DFT results

monoclinic C$_{4}$H$_{9}$PO$_{4}$Te in Pc by r2SCAN+D3(BJ) → formation energy -0.45 eV/atom
tetragonal Hg$_{2}$BeSTe$_{2}$ in I$\bar{4}$m2 by DFT (PBEsol) → bulk elastic modulus 53 GPa
monoclinic ordered Al$_{0.5}$Ga$_{0.5}$B$_{2}$ in C2/m by r2SCAN meta-GGA → ρ$_{calc}$ 4.345 g/cm^3, average nearest-neighbor distance ⟨d$_{NN}$⟩ 1.962 Å, unit-cell parameter a 6.061 Å, unit cell dimension b 13.46 Å, c-axis length 6.059 Å, lattice angle β of the conventional cell 120.0 degrees
tetragonal Cs$_{2}$CAs$_{2}$ in I4/mmm by WC → formation energy 0.13 eV/atom
Al4PAsSb2 in Amm2, at 1 GPa by B3PW91 → theoretical E$_{g}$ 1.74 eV
trigonal CsPbInCl$_{6}$ in P312, -1.5% biaxial strain parallel to (0001) by mTASK → theoretical minimum vertical band gap 5.081 eV
CuTa2O6 in P42/mnm by r2SCAN meta-GGA → unit-cell parameter a 4.774 Å, c-axis length 9.038 Å, ρ$_{calc}$ 8.409 g/cm^3, average nearest-neighbor distance ⟨d$_{NN}$⟩ 1.989 Å
orthorhombic Ca$_{2}$ZnO$_{3}$ in Immm by DFT (PBEsol) → average volume per atom 12.2 Å3/atom